We ran DFT-r2SCAN on a Ni-for-Co substitution (14-fold site) in Co5Al6 (C2/m, no. 12) (1 in 15) and found that its ΔE_sub is -0.20 eV.

When a Ga-for-Fe substitution (site 3 of 5) in Fe5Co3Pt8 (Pm, no. 6) (1 in 10) is calculated with DFT-r2SCAN, the ΔE_sub is -0.62 eV.

We ran DFT-PBEsol on Zn substituting for Cu in CuHg2InS4 (Pmn21) (1 in 4) and found that its ΔE_sub is -0.19 eV.

When Ga substituting for Ge in Co6BGe2 (P-62m) (1 in 6) is calculated with DFT-PBEsol, the ΔE_sub is 0.09 eV.

We ran DFT-HSE06 on a Pt-for-Nb substitution (next to 2 Au and 12 Nb) in Nb3Au2 (I4/mmm, no. 139) (1 in 15) and found that its ΔE_sub is 0.11 eV.

When a Cl-for-Te substitution (6-fold site) in Nb3Te4 (P63/m, no. 176) (1 in 16) is calculated with r²SCAN+D3(BJ) (remark: doubtful), the ΔE_sub is -0.36 eV.

When a Rh-for-Cd substitution in chalcopyrite CdSnAs2 (1 in 8) is calculated with DFT-r2SCAN, the ΔE_sub is 0.78 eV.

We ran DFT-r2SCAN on a Si-for-Al substitution (site 1 of 3) in PtCuAl6 (Pmmm, no. 47) (1 in 24) and found that its ΔE_sub is 0.51 eV.

When V substituting for Ta in ZrTiTa2Si8 (C2) (1 in 6) is calculated with SG4 (remark: doubtful: it includes the strain energy of another functional's geometry), the ΔE_sub is 0.08 eV.

We ran DFT-PBEsol on a Ni-for-Mn substitution in CuAu-I-type PtMn (1 in 16) and found that its ΔE_sub is 0.45 eV.

We ran DFT-PBEsol on a S-for-Sb substitution (site 2 of 4) in GaAl7As4Sb4 (R3m, no. 160) (1 in 12) and found that its ΔE_sub is -0.22 eV.

We ran rev-vdW-DF2 on a Si-for-Ge substitution in BaPd3Ge (Imma, no. 74) (1 in 6) (remark: doubtful: it includes the strain energy of another functional's geometry) and found that its ΔE_sub is -0.34 eV.

When Ta substituting for Ti (site 1 of 3) in Ti5Rh3 (P4/mmm) (1 in 20) is calculated with DFT-r2SCAN, the ΔE_sub is 1.11 eV.

We ran SOGGA on a Ta-for-Hf substitution in Hf2V3Fe (R-3m, no. 166) (1 in 8) and found that its ΔE_sub is -0.17 eV.

We ran PET-MAD-S 1.6 (machine-learned potential) on a Pb-for-Sn substitution in In7Sn2 (P-31m, no. 162) (1 in 6) and found that its ΔE_sub is -0.17 eV.

When Sb substituting for Sn in K2TaSnO6 (Fm-3m) (1 in 4) is calculated with DFT-PBEsol, the ΔE_sub is -1.01 eV.

We ran r²SCAN+SOC on an As-for-Ge substitution in V7Ge (Pm-3, no. 200) (1 in 4) (remark: doubtful: it includes the strain energy of another functional's geometry) and found that its ΔE_sub is -0.53 eV.

We ran DFT-HSE06 on an Au-for-Pt substitution in Zr2PtNi2 (P4/mbm, no. 127) (1 in 6) and found that its ΔE_sub is 0.92 eV.

We ran rev-vdW-DF2 on a Pd-for-Pt substitution (next to 3 Ca, 3 In, 1 La and 4 Pt) in CaLaPt4In2 (P-6m2, no. 187) (1 in 16) (remark: doubtful: it includes the strain energy of another functional's geometry) and found that its ΔE_sub is 0.10 eV.

We ran r²SCAN+rVV10 on a Pb-for-In substitution (next to 2 P and 2 Sb) in ordered InP0.75Sb0.25 (Pmm2, no. 25) (1 in 16) and found that its ΔE_sub is 1.38 eV.

We ran DFT-HSE06 on Bi substituting for Se in a sheet of Th2S2SeH2 (1 in 4) (remark: doubtful: it includes the strain energy of another functional's geometry) and found that its ΔE_sub is 3.98 eV.

When Cd substituting for Ga in La2GaAl5 (Amm2) (1 in 4) is calculated with vdW-DF3-opt2, the ΔE_sub is 0.69 eV.

When Ca substituting for Ba in NiAs-type BaO (P63/mmc) (1 in 18) is calculated with vdW-DF-cx (remark: doubtful: it includes the strain energy of another functional's geometry), the ΔE_sub is -0.09 eV.

When a P-for-N substitution (next to 6 Al) in YSc2Al3N6 (P-3m1, no. 164) (1 in 24) is calculated with PET-OMat-S (machine-learned potential) (remark: doubtful: the cell isn't fully relaxed), the ΔE_sub is 2.48 eV.

We ran PET-OMat-S (machine-learned potential) on a Rb-for-Sr substitution (site 2 of 2) in Sr3Ti2RuO9 (P-3m1, no. 164) (1 in 6) and found that its ΔE_sub is 3.59 eV.

We ran DFT-HSE06 on a Ge-for-Sb substitution in Cs2K2ZnSb2 (R-3m, no. 166) (1 in 8) and found that its ΔE_sub is 1.98 eV.

We ran DFT-r2SCAN on a Si-for-Ga substitution (site 3 of 4) in Ga4Al3AsSb6 (Cm, no. 8) (1 in 12) (remark: doubtful) and found that its ΔE_sub is 1.35 eV.

When Sc substituting for Pt (site 2 of 2) in D022 VPt3 (I4/mmm) (1 in 27) is calculated with PET-OMat-S (machine-learned potential), the ΔE_sub is -1.20 eV.

When a C-for-As substitution in Al4N2PAs (P3m1, no. 156) (1 in 4) is calculated with MACE-MPA-0 (machine-learned potential), the ΔE_sub is 0.12 eV.

We ran DFT-r2SCAN on a Li-for-Zn substitution in ordered Hg0.5Zn0.5S (I-42d, no. 122) (1 in 8) and found that its ΔE_sub is 0.44 eV.

When a Zn-for-Al substitution (next to 5 Al, 8 Cu and 1 Zr) in ZrCu7Al5 (Cm, no. 8) (1 in 10) is calculated with DFT-r2SCAN, the ΔE_sub is 0.52 eV.

When a Cl-for-S substitution (site 5 of 6) in HgZn5S6 (P3m1, no. 156) (1 in 24) is calculated with BEEF-vdW (remark: doubtful: it includes the strain energy of another functional's geometry), the ΔE_sub is 0.78 eV.